Simulation summary

ZrIr2Ge (Cmcm, No. 63) by r2SCAN meta-GGA => per-atom electron population of the occupied Ir(5d) states 8.0, occupied Ir 5d band center relative to the Fermi level -2.94 eV, per-atom electron population of the occupied Zr(4d) states 3.0, occupied Zr 4d band center relative to the Fermi level -2.73 eV, per-atom electron population of the occupied Ge(4s) states 1.4, occupied Ge 4s band center relative to the Fermi level -9.98 eV